Simulation summary

[our DFT code (r²SCAN)] Ge:Ga (N_Ga = 10^20.12 cm⁻³, T_growth = 800 °C) (remark: an upper limit): log10 of the compensating charge concentration in cm⁻³ = 12
[VASP (PBEsol with hybrid band edges)] 10^17 cm⁻³ Li-doped Cu₂O from growth at 900 °C and anion share 0: log10 of the compensating charge concentration in cm⁻³ = 18.88, supersaturation Δμ = -0.986 eV
[VASP (PBEsol with hybrid band edges)] diamond (C), doped with 10^19.5 cm⁻³ B, grown at 1700 °C (remark: an upper limit): log10 of the compensating charge concentration in cm⁻³ = 12
[VASP (PBEsol)] 10^20.3 cm⁻³ Nb-doped WS₂ from growth at 1100 °C and anion share 0.9 (remark: an upper limit): log10 of the compensating charge concentration in cm⁻³ = 12
[HSE (33% exact exchange) defect energies in mass action] sodium-doped SnS with a dopant concentration of 10^18.35 cm⁻³, annealed at 250 °C after growth at 250 °C, an anion share of 1 and a hydrogen partial pressure of 10^−2 bar (remark: hydrogen from H2 or its compound with the anion, whichever gives it the lower chemical potential; an upper limit): log10 of the compensating charge concentration in cm⁻³ = 12
[VASP (PBEsol with hybrid band edges)] 10^19.1 cm⁻³ Be-doped BAs from growth at 900 °C and anion share 0.5 (remark: an upper limit): log10 of the compensating charge concentration in cm⁻³ = 12
[our DFT code (r²SCAN)] niobium-doped WS₂ containing 10 mol% MoS₂, with a dopant concentration of 10^20.5 cm⁻³, after growth in 10^−2 bar of hydrogen at 800 °C and anion share 1 followed by annealing at 500 °C (remark: hydrogen from H2 or its compound with the anion, whichever gives it the lower chemical potential; an upper limit): log10 of the compensating charge concentration in cm⁻³ = 12
[HSE (33% exchange) defect energies with mass action] ZnTe, doped with 10^17.05 cm⁻³ P, grown at 900 °C with anion share 0.4 and 10^0 bar of hydrogen, annealed at 400 °C (remark: an upper limit): log10 of the compensating charge concentration in cm⁻³ = 12
[our DFT code (r²SCAN)] 10^18.24 cm⁻³ Zn-doped GaAs from growth at 420 °C and anion share 0.53 (remark: an upper limit): log10 of the compensating charge concentration in cm⁻³ = 12
[our DFT code (r²SCAN)] tantalum-doped WSe₂ with a dopant concentration of 10^17.1 cm⁻³, annealed at 425 °C after growth at 600 °C, an anion share of 0.3 and a hydrogen partial pressure of 10^−3.5 bar (remark: an upper limit): log10 of the compensating charge concentration in cm⁻³ = 12
[our DFT code (r²SCAN)] Ge:Al (N_Al = 10^16.1 cm⁻³, T_growth = 580 °C) (remark: an upper limit): log10 of the compensating charge concentration in cm⁻³ = 12